Computed values

formula, space group, functional, remark, result
ZnSiN₂, Pmc2₁, r2SCAN meta-GGA, -, bulk modulus 215 GPa
Ca₂YSbO₆, P2₁/c, r2SCAN meta-GGA, -, bulk modulus 149 GPa
ordered Ba₀.₂₅Sr₀.₇₅O, Pm3̄m, HSE06 hybrid DFT, -, formation energy -2.67 eV per atom
ordered Mg₀.₉₃₇₅Hg₀.₀₆₂₅Ge₀.₅Si₀.₅N₂, P1, r²SCANh, -, formation energy -0.94 eV per atom
SmAgZnP₂, P3m1, HSE06 hybrid DFT, -, density 6.40 g/cm³; energy above competing phases 34 meV/atom
ZnCoFe₄O₈, R3m, r²SCAN+U, -, computed least direct gap 1.67 eV
PrPd₃Zn₂, P6/mmm, r2SCAN meta-GGA, 4f levels left out, computed band gap 0.00 eV
Nd2Te5, Cmcm, r²SCAN+rVV10, -, formation energy -1.31 eV per atom